DFT results

Crystal & Case & Functional & Remark & Estimated kinetic energy of outward center-of-mass motion of escaped MgF$_4$ for a recoil of 26.27 eV [eV] \\
\hline
initially bare MgO(100) surface with O replaced by 2 F (11.4 per nm²) & recoil ejection of MgF4 from the surface, outward-normal kick to the whole MgF$_4$ group incl. shared ligands, 1 Mg-F and 7 F-Mg bonds to the surface, Mg 0.45 Å below the highest atom, 1.41 nm² cell, 0 K & r2SCAN molecular dynamics & not checked against measurements & 3.86 \\